{"formula": "baddeleyite (zirconia)", "case": "Zr self-interstitial, charge +1, spin 1/2, about C1 symmetry, nucleus: Zr with 7 O at 2.13 to 2.44 Å and 2 Zr at 2.57 to 2.76 Å, part of the defect and with the most spin", "xc": "HSE06", "remark": "not checked against measurements", "quadrupolar coupling constant of ⁹¹Zr [MHz]": -52.8, "ηQ": 0.43}